Calculated properties

Al(N(CH3)2)3 adsorbed on Al-terminated θ-CuAl2(001) precovered with 2.2 hfac per nm² (1.83 nm² cell, hfac: hexafluoroacetylacetonate) was studied in rev-vdW-DF2 (remark: the surface itself rearranges; the layer rearranges into a higher form than its reference, and a lower one may exist; the layer has a lower arrangement that the search missed; the search may have missed a lower arrangement of the layer), where its smallest bond length between N of the adsorbate and Al of the surface equals 2.05 Å, its longest Al–N bond in the adsorbed species equals 1.98 Å and its longest C–N bond in the adsorbed species equals 1.50 Å.

Within rev-vdW-DF2, N(CH3)2 adsorbed on the mixed aluminum/rhodium-terminated (110) face of RhAl already carrying 11.9 aluminum adatoms per square nanometer (1.01 nm² cell) is found to have a smallest bond length between N of the adsorbate and Al of the surface of 2.01 Å, a C–H bond distance in the adsorbate of 1.10 Å and a C–N bond distance in the adsorbate of 1.48 Å.